According to optB86b-vdW, the (001) facet of FeS [Pnma] (5.6 Å film) (remark: doubtful) has a vacuum work function of 5.5 eV.

According to PBEsol+SOC, the (100) facet of Pt₂GeSi [Pmn2₁] (3.6 Å film) has a vacuum work function of 4.8 eV.

According to DFT-PBE, the (001) facet of TaNbW₂ [C2/c] (4.6 Å film) has a vacuum work function of 4.5 eV.

At the DFT-PBEsol level, a (001)-cut slab of HfVGe (about 7 Å thick (on the ordered crystal's own axes), with Ga for the outermost Ge) shows a vacuum work function of 3.7 eV.